{"formula": "NH2O⁻-induced Ge–Ge cleavage of Ge(OH)3-GeH3 in water (cluster model for Ge)", "case": "3 further explicit waters, etchant at 1 mol/L, associative path", "xc": "B3LYP-D4/C-PCM", "remark": "this method missed its lab check; ωB97M-V's barriers for Ge and SiGe are far above those from measured etch rates", "increase in Gibbs energy at 25 °C across the pair of points setting the barrier in ωB97M-V [kJ mol⁻¹]": 99.1}
{"formula": "the aqueous cleavage of the Ge-O bond of Ge(GeH3)2(OH)-OGeH3 (a cluster model of germanium's native oxide) by HF with H3O⁺", "case": "3 further explicit waters, etchant at 1 mol/L, its parts already together, direct path with no adduct", "xc": "B3LYP-D4/C-PCM", "remark": "this method missed its lab check; a lower path may exist", "increase in Gibbs energy at 25 °C across the pair of points setting the barrier in ωB97M-V [kJ mol⁻¹]": 13.5}
{"formula": "aqueous cleavage of the Si-H bond of SiH2(NH2)-H (a cluster model of hydrogen-rich nitride or polysilazane) by HF", "case": "3 further explicit waters, etchant at 1 mol/L, associative path", "xc": "B3LYP-D4/C-PCM", "remark": "this method missed its lab check; probably overstates the barrier, as another protonated group would leave first", "increase in Gibbs energy at 25 °C across the pair of points setting the barrier in ωB97M-V [kJ mol⁻¹]": 112.7}
{"formula": "the aqueous cleavage of the Si-N bond of Si(OSiH3)2(NH2)-NHSiH3 (a cluster model of silicon oxynitride) by HO2⁻ (keeping its O-O bond)", "case": "3 further explicit waters, etchant at 1 mol/L, associative path", "xc": "B3LYP-D4/C-PCM", "remark": "this method missed its lab check; probably overstates the barrier, as another protonated group would leave first; ωB97M-V's Si-N barriers are far below those from measured etch rates", "increase in Gibbs energy at 25 °C across the pair of points setting the barrier in ωB97M-V [kJ mol⁻¹]": 36.2}
{"formula": "the aqueous cleavage of the Si-O bond of Si(OH)F2-OH by HO2⁻ (keeping its O-O bond)", "case": "3 further explicit waters, etchant at 1 mol/L, associative path", "xc": "B3LYP-D4/C-PCM", "remark": "this method missed its lab check", "increase in Gibbs energy at 25 °C across the pair of points setting the barrier in ωB97M-V [kJ mol⁻¹]": 76.6}
{"formula": "the aqueous cleavage of the Ti-N bond of TiF3-NH2 (a cluster model of the oxidised surface of a nitride of Ti) by HCl", "case": "3 further explicit waters, etchant at 1 mol/L, its parts already together, a path on which the metal first binds the new group", "xc": "B3LYP-D4/C-PCM", "remark": "this method missed its lab check; the metal has fewer neighbors than in many solids, so may react far more easily than its film; the metal may hold too few waters; ωB97M-V's barriers on metals are below measured ones", "increase in Gibbs energy at 25 °C across the pair of points setting the barrier in ωB97M-V [kJ mol⁻¹]": 57.0}
{"formula": "the aqueous cleavage of the Si-N bond of Si(NH2)3-NH2 (a cluster model of silicon nitride) by H3PO4", "case": "no further explicit waters, etchant at 1 mol/L, associative path", "xc": "B3LYP-D4/C-PCM", "remark": "this method missed its lab check; ωB97M-V's Si-N barriers are far below those from measured etch rates", "increase in Gibbs energy at 25 °C across the pair of points setting the barrier in ωB97M-V [kJ mol⁻¹]": 28.2}
{"formula": "H3PO4-promoted aqueous hydrolysis of the Si–H bond in a Si(SiH3)(OH)2-H cluster representing silicon", "case": "3 further explicit waters, etchant at 1 mol/L, associative path", "xc": "B3LYP-D4/C-PCM", "remark": "this method missed its lab check", "increase in Gibbs energy at 25 °C across the pair of points setting the barrier in ωB97M-V [kJ mol⁻¹]": 97.6}
{"formula": "aqueous cleavage of the Si-O bond of SiF-O at a corner of the prism Si6O9, on the edge between its two triangles, whose other corners bear H (a cluster model of SiO2) by OH⁻", "case": "3 further explicit waters, etchant at 1 mol/L, associative path", "xc": "B3LYP-D4/C-PCM", "remark": "this method missed its lab check", "increase in Gibbs energy at 25 °C across the pair of points setting the barrier in ωB97M-V [kJ mol⁻¹]": 36.5}
{"formula": "the aqueous cleavage of the W-O bond of WO2(OH)-OWO2OH (a cluster model of WO3) by acid hydrolysis with H3O⁺", "case": "2 further explicit waters, etchant at 1 mol/L, hydrolysis", "xc": "B3LYP-D4/C-PCM", "remark": "this method missed its lab check; rough, as its top isn't a saddle; the metal has fewer neighbors than in many solids, so may react far more easily than its film; the metal may hold too few waters; ωB97M-V's barriers on metals are below measured ones; forms with a further bridge, which can be much lower, were left out", "increase in Gibbs energy at 25 °C across the pair of points setting the barrier in ωB97M-V [kJ mol⁻¹]": 19.5}
{"formula": "the aqueous cleavage of the Si-N bond of Si(NH2)2(OH)-N(SiH3)2 (a cluster model of silicon nitride) by HF with HCl", "case": "3 further explicit waters, etchant at 1 mol/L, its parts already together, associative path", "xc": "B3LYP-D4/C-PCM", "remark": "this method missed its lab check; probably overstates the barrier, as another protonated group would leave first; ωB97M-V's Si-N barriers are far below those from measured etch rates", "increase in Gibbs energy at 25 °C across the pair of points setting the barrier in ωB97M-V [kJ mol⁻¹]": 52.3}
{"formula": "aqueous cleavage of the Ga-O bond of Ga(OH)2(H2O)-OSn(OH)3 (a cluster model of an oxide of In, Ga, Zn or Sn, such as IGZO or ITO) by H2O2 (keeping its O-O bond)", "case": "3 further explicit waters, etchant at 1 mol/L, a path on which the metal first binds the new group", "xc": "B3LYP-D4/C-PCM", "remark": "this method missed its lab check; the metal has fewer neighbors than in many solids, so may react far more easily than its film; the metal may hold too few waters; ωB97M-V's barriers on metals are below measured ones; forms with a further bridge, which can be much lower, were left out", "increase in Gibbs energy at 25 °C across the pair of points setting the barrier in ωB97M-V [kJ mol⁻¹]": 42.9}
{"formula": "aqueous cleavage of the Si-O bond of Si(OH)3-OAl(OH)3⁻ (a cluster model of a silicate of Al) by F⁻", "case": "3 further explicit waters, etchant at 1 mol/L, associative path", "xc": "B3LYP-D4/C-PCM", "remark": "this method missed its lab check; continuum solvation is poor at so high a charge; the metal has fewer neighbors than in many solids, so may react far more easily than its film; the metal may hold too few waters; forms with a further bridge, which can be much lower, were left out", "increase in Gibbs energy at 25 °C across the pair of points setting the barrier in ωB97M-V [kJ mol⁻¹]": 100.0}
{"formula": "the aqueous oxidation of the Ge-Ge bond of GeH3-GeH3 (a cluster model of germanium) by H2SO5", "case": "3 further explicit waters, etchant at 1 mol/L, its parts already together, one-step oxidation", "xc": "B3LYP-D4/C-PCM", "remark": "this method missed its lab check; B3LYP-D4 and ωB97M-V disagree, so the saddle may be misplaced; ωB97M-V's barriers for Ge and SiGe are far above those from measured etch rates", "increase in Gibbs energy at 25 °C across the pair of points setting the barrier in ωB97M-V [kJ mol⁻¹]": 117.9}
{"formula": "the aqueous cleavage of the Ge-Si bond of GeH2(SiH3)-SiH3 (a cluster model of SiGe) by F⁻", "case": "1 further explicit water, etchant at 1 mol/L, direct path with no adduct", "xc": "B3LYP-D4/C-PCM", "remark": "this method missed its lab check; with so few waters the barrier may be far off; ωB97M-V's barriers for Ge and SiGe are far above those from measured etch rates", "increase in Gibbs energy at 25 °C across the pair of points setting the barrier in ωB97M-V [kJ mol⁻¹]": 144.1}
{"formula": "Si–O scission (cluster: Si(CH3)(OH)2-OSiH3, model for: low-k OSG, etchant: aq. OH⁻)", "case": "no further explicit waters, etchant at 1 mol/L, associative path", "xc": "B3LYP-D4/C-PCM", "remark": "this method missed its lab check; with so few waters the barrier may be far off", "increase in Gibbs energy at 25 °C across the pair of points setting the barrier in ωB97M-V [kJ mol⁻¹]": 69.7}
{"formula": "Ge–O bond cleavage in Ge(OH)3-OGe(OH)3 (a cluster model of GeO2) by OH⁻ in aqueous solution", "case": "6 further explicit waters, etchant at 1 mol/L, associative path", "xc": "B3LYP-D4/C-PCM", "remark": "this method missed its lab check", "increase in Gibbs energy at 25 °C across the pair of points setting the barrier in ωB97M-V [kJ mol⁻¹]": 19.1}
{"formula": "HF-induced Si–Si bond scission in the silicon model cluster Si(SiH3)(OH)2–SiH3 in the aqueous phase", "case": "4 further explicit waters, etchant at 1 mol/L, associative path", "xc": "B3LYP-D4/C-PCM", "remark": "this method missed its lab check", "increase in Gibbs energy at 25 °C across the pair of points setting the barrier in ωB97M-V [kJ mol⁻¹]": 85.6}
{"formula": "H-rich nitride or polysilazane cluster SiH2(NH2)-H: Si-H bond cleavage by aqueous HF2⁻", "case": "3 further explicit waters, etchant at 1 mol/L, associative path", "xc": "B3LYP-D4/C-PCM", "remark": "this method missed its lab check; probably overstates the barrier, as another protonated group would leave first", "increase in Gibbs energy at 25 °C across the pair of points setting the barrier in ωB97M-V [kJ mol⁻¹]": 86.5}
{"formula": "aqueous-phase acidic Si–Cl hydrolysis with H3O⁺ in a Si(SiH3)3–Cl cluster representing silicon after halogen etching", "case": "4 further explicit waters, etchant at 1 mol/L, associative path", "xc": "B3LYP-D4/C-PCM", "remark": "this method missed its lab check; probably too high, as the hydronium must stay beside the bond", "increase in Gibbs energy at 25 °C across the pair of points setting the barrier in ωB97M-V [kJ mol⁻¹]": 65.8}
{"formula": "aqueous-phase oxidation of Si(OH)F-Si at its Si-Si bond (edge site, H-passivated Si10 cluster, (100) model) by H2O2 with HF", "case": "3 further explicit waters, etchant at 1 mol/L, its parts already together, multistep oxidation", "xc": "B3LYP-D4/C-PCM", "remark": "this method missed its lab check", "increase in Gibbs energy at 25 °C across the pair of points setting the barrier in ωB97M-V [kJ mol⁻¹]": 63.2}
{"formula": "cleavage of the Si–O bond by H3PO4 in water for the Si(OH)3-OSiH3 cluster model of SiO2", "case": "2 further explicit waters, etchant at 1 mol/L, associative path", "xc": "B3LYP-D4/C-PCM", "remark": "this method missed its lab check", "increase in Gibbs energy at 25 °C across the pair of points setting the barrier in ωB97M-V [kJ mol⁻¹]": 68.9}
{"formula": "Si(SiH3)2(OH)-H + H3O⁺ (aq), acid hydrolysis of the Si-H bond (Si cluster)", "case": "3 further explicit waters, etchant at 1 mol/L, direct path with no adduct", "xc": "B3LYP-D4/C-PCM", "remark": "this method missed its lab check; probably too high, as the hydronium must stay beside the bond", "increase in Gibbs energy at 25 °C across the pair of points setting the barrier in ωB97M-V [kJ mol⁻¹]": 121.0}
{"formula": "the aqueous cleavage of the In-Sb bond of In(OH)2(H2O)-SbH2 (a cluster model of InSb) by water", "case": "3 further explicit waters, in pure water, hydrolysis", "xc": "B3LYP-D4/C-PCM", "remark": "this method missed its lab check; B3LYP-D4 and ωB97M-V disagree, so the saddle may be misplaced; the metal has fewer neighbors than in many solids, so may react far more easily than its film; the metal may hold too few waters; ωB97M-V's barriers on metals are below measured ones", "increase in Gibbs energy at 25 °C across the pair of points setting the barrier in ωB97M-V [kJ mol⁻¹]": 148.9}